DFT results

* Zn₆S₅Te (#8): HSE06 shortest Zn–X distance (X in the first shell) 2.318 angstrom, longest Zn bond length in the first coordination shell 2.596 angstrom
* HgZnCdSe3 (Cc): HSE06 shortest Zn–X distance (X in the first shell) 2.473 angstrom, longest Zn bond length in the first coordination shell 2.496 angstrom
* Sr₅CaAg₄Zn₂ (#12): r2SCAN shortest Zn–X distance (X in the first shell) 3.330 angstrom, longest Zn bond length in the first coordination shell 3.349 angstrom
* Zn₃Al (#12): r2SCAN shortest Zn–X distance (X in the first shell) 2.629 angstrom, longest Zn bond length in the first coordination shell 2.917 angstrom